Within PBEsol on HSE06 geometries, the B-Zn pair (B_Ga–Zn_Ga) in wurtzite GaN (charge 0, spin 1/2, about C1 symmetry, nucleus: Ga with 4 N at 1.94 to 1.96 Å, 3.5 Å from the atom with the most spin) (remark: the isotropic part lacks core polarization) is found to have an isotropic ⁶⁹Ga hyperfine coupling a of -16.5 MHz and an axial ⁶⁹Ga hyperfine coupling b (A∥ = a + 2b) of 0.55 MHz.
Within r2SCAN+rVV10, I-adsorbed Ir(100) (θ = 13.6 I/nm², initially adsorbate-free surface) (1.18 nm² slab cell) (remark: a rebuilt layer, which a real surface needn't reach; from a provisional projection) is found to have a mean ICOHP of the intact back bonds to Ir before the modification (surface Ir bonded to 2 I of the added atoms) of -1.61 eV and a mean ICOHP of the intact back bonds to Ir after the modification (surface Ir bonded to 2 I of the added atoms) of -1.53 eV.